DFT results

Calculations on a Ta-on-Zr substitution (TaZr) in ZrZn3 (Pm-3m, no. 221) (substituted fraction x = 1/8) with r²SCAN yield a substitutional energy of 0.8 eV. Calculations on Sb substituting for Ge in YMnGeO5 (P-1) (1 in 4) with HSE (remark: doubtful: two programs disagree under PBEsol) yield a substitutional energy of 2.3 eV. With HSE, we obtain for a Hg-on-Cd substitution (HgCd) in NaCdSb (P4/nmm, no. 129) (substituted fraction x = 1/8) (remark: doubtful: it includes the strain energy of another functional's geometry) a substitutional energy of 0.4 eV. Calculations on a Ni-on-Fe substitution (NiFe) in ScFeAl5 (P4/mmm, no. 123) (substituted fraction x = 1/4) with GGA-PBEsol yield a substitutional energy of -0.7 eV. Calculations on a Hf-on-Nb substitution (HfNb) in NbRhCuIn (F-43m, no. 216) (substituted fraction x = 1/8) with MACE-MPA-0+D3(BJ) (machine-learned potential) yield a substitutional energy of -1.2 eV. Calculations on a Ga-on-Ge substitution (GaGe) in Ag2HgGeSSe3 (Cm, no. 8) (substituted fraction x = 1/4) with r²SCAN yield a substitutional energy of -0.5 eV. Calculations on a Eu-on-Sr substitution (EuSr) in Sr2AgCu3Sb4 (C222, no. 21) (substituted fraction x = 1/6) with GGA-PBEsol yield a substitutional energy of -0.1 eV. Calculations on a Co-on-Pd substitution (CoPd) in NbPdSi (Pnma, no. 62) (substituted fraction x = 1/8) with HSE yield a substitutional energy of 0.9 eV. With GGA-PBEsol, we obtain for an O-on-S substitution (OS) (site 2 of 2) in Y4GaAsS2 (P2/m, no. 10) (substituted fraction x = 1/8) a substitutional energy of -0.4 eV. Calculations on Sr substituting for Ca in BaCaIr2N2 (P-4m2) (1 in 4) with r2SCAN+D3(BJ)-ATM+SOC (remark: doubtful: it includes the strain energy of another functional's geometry) yield a substitutional energy of 0.3 eV. Calculations on a Ga-on-Sn substitution (Ga_Sn) in V6SnGe (Pm-3, no. 200) (substituted fraction x = 1/4) with MACE-MPA-0 (machine-learned potential) yield a substitutional energy of -0.8 eV. Calculations on a Rh-on-Ni substitution (RhNi) in CsCl-type nickel monoaluminide (substituted fraction x = 1/16) with HSE yield a substitutional energy of -1.1 eV. Calculations on an Au-on-Ge substitution (AuGe) in α-germanium monotelluride (R3m, no. 160) (substituted fraction x = 1/16) with HSE (remark: doubtful: it includes the strain energy of another functional's geometry) yield a substitutional energy of 0.4 eV. Calculations on a S-on-Se substitution (SSe) in La6As3TeSe2 (P-1, no. 2) (substituted fraction x = 1/6) with MACE-MPA-0 (machine-learned potential) yield a substitutional energy of -0.1 eV. With r2SCAN+SOC, we obtain for a Hf-on-Ta substitution (Hf_Ta) (site 2 of 2) in Ta3Ti2VC6 (P-1, no. 2) (substituted fraction x = 1/6) (remark: doubtful: it includes the strain energy of another functional's geometry) a substitutional energy of -0.5 eV. Calculations on an Au-on-Pt substitution (AuPt) (next to 5 Ag and 3 Pt) in Sr2Pt5Ag5 (Pmmm, no. 47) (substituted fraction x = 1/10) with DFT-LDA (remark: doubtful: it includes the strain energy of another functional's geometry) yield a substitutional energy of 0.0 eV. Calculations on Hg substituting for In in CuAu-ordered CuInS2 (P-4m2) (1 in 8) with GGA-PBEsol yield a substitutional energy of 1.1 eV. Calculations on O substituting for N (next to 2 Al and 2 Ga) in Ga2Al2NP3 (Pm) (1 in 4) with DFT-LDA (remark: doubtful: it includes the strain energy of another functional's geometry) yield a substitutional energy of -1.5 eV. With r2SCAN+SOC, we obtain for Bi substituting for Ge (site 2 of 7) in Ge7SSe3Te3 (Cm) (1 in 28) (remark: doubtful: it includes the strain energy of another functional's geometry) a substitutional energy of 0.6 eV. Calculations on a B-on-C substitution (BC) (site 2 of 2) in Hf8C3N2 (C2/m, no. 12) (substituted fraction x = 1/6) with GGA-PBEsol yield a substitutional energy of 1.0 eV. With DFT-LDA, we obtain for an Al-on-In substitution (AlIn) (site 1 of 2) in InGaAs2 (Pmm2, no. 25) (substituted fraction x = 1/6) (remark: doubtful: it includes the strain energy of another functional's geometry) a substitutional energy of -0.6 eV. Calculations on a S-on-Sb substitution (SSb) in CdGaSbSe (R3m, no. 160) (substituted fraction x = 1/13) with GGA-PBEsol (remark: doubtful) yield a substitutional energy of -0.3 eV. With DFT-LDA, we obtain for a Si-on-P substitution (SiP) in lacroixite (NaAlPO4F) (substituted fraction x = 1/4) (remark: doubtful: it includes the strain energy of another functional's geometry) a substitutional energy of 1.3 eV. Calculations on an Al-on-Ga substitution (AlGa) in Mg2RhGa (P63/mmc, no. 194) (substituted fraction x = 1/8) with HSE (remark: doubtful: it includes the strain energy of another functional's geometry) yield a substitutional energy of -0.1 eV.